Q: What does evGW0 give for GaSiO3 in P-31m?
A: The theoretical band gap Eg is 6.71 eV.

Task: estimate the hybrid DFT (HSE06) result for AgCd2BS4 in #31.
Answer: theoretical band gap Eg 2.65 eV

Q: What does DD-RSH-CAM with spin-orbit coupling give for K2As2P in Fmmm?
A: The theoretical band gap Eg is 1.40 eV.

When La3Ga5SnO14 (P321) is measured, the band gap is 4.6 eV (langasite family).
Task: estimate the DFT (r2SCAN) result for La3Ga5SnO14 in P321.
Answer: theoretical band gap Eg 4.12 eV

Task: estimate the an optimally tuned hybrid with spin-orbit coupling result for InBrF2 in C2/m.
Answer: theoretical band gap Eg 6.09 eV

Q: What does hybrid DFT (HSE06) give for Rb3BiO3 in #198?
A: The theoretical band gap Eg is 4.40 eV.

Q: What does hybrid DFT (HSE06) give for Cs3KS4 in #71?
A: The theoretical band gap Eg is 2.43 eV.

Task: estimate the r2SCANh result for Sr2Ti3O8 in #65.
Answer: theoretical band gap Eg 2.78 eV

Q: What does hybrid DFT (HSE06) give for Ca2ScSbO6 in P21/c?
A: The theoretical band gap Eg is 5.78 eV.

Q: What does hybrid DFT (HSE06) give for InGa2N3 in #36?
A: The theoretical band gap Eg is 2.16 eV.

Q: What does HSE06 with spin-orbit coupling give for Sb2TeSe2 in #166?
A: The theoretical band gap Eg is 0.51 eV.

Task: estimate the hybrid DFT (HSE06) result for AgCuHgGeTe4 in #82.
Answer: theoretical band gap Eg 0.49 eV

Q: What does hybrid DFT (HSE06) give for SrAg2O2 in #141?
A: The theoretical band gap Eg is 2.66 eV.

Task: estimate the hybrid DFT (HSE06) result for ErAgTe2 in P-421m (remark: 4f levels left out).
Answer: theoretical band gap Eg 1.41 eV

Task: estimate the DFT (r2SCAN) result for orthorhombic Sc2W3O12.
Answer: theoretical band gap Eg 4.61 eV

When GeTe (amorphous) is measured, the optical gap is 0.7 eV (298 K, Tauc extrapolation, optical absorption).
Task: estimate the HSE06+D3 result for γ-GeTe.
Answer: theoretical band gap Eg 0.41 eV

Task: estimate the G0W0 with spin-orbit coupling result for KLa2NbO6 in #12.
Answer: theoretical band gap Eg 5.73 eV

Q: What does DFT (r2SCAN) give for BaPtTeO6 in #149?
A: The theoretical band gap Eg is 2.62 eV.

Q: What does DFT (r2SCAN) give for InHf2ZrN2 in P63/mmc?
A: The theoretical band gap Eg is 0.00 eV.

Q: What does DFT (r2SCAN) give for Ag2CdSiTeSe3 in #8?
A: The theoretical band gap Eg is 0.66 eV.

Q: What does DFT (r2SCAN) give for InSn2Te3 in P-3m1?
A: The theoretical band gap Eg is 0.00 eV.

Task: estimate the DFT (r2SCAN) result for Li4ThPt2 in #136.
Answer: theoretical band gap Eg 0.00 eV

Q: What does DD-r2SCANH with spin-orbit coupling give for HgCd2S3 in Cc?
A: The theoretical band gap Eg is 1.75 eV.

Q: What does hybrid DFT (HSE06) give for NaInSn2 in #19?
A: The theoretical band gap Eg is 0.56 eV.